DFT results

Within N12, rhombohedral C1 Ga1 Zr2 (#166) is found to have a volume per atom of 16.3 Å3/atom.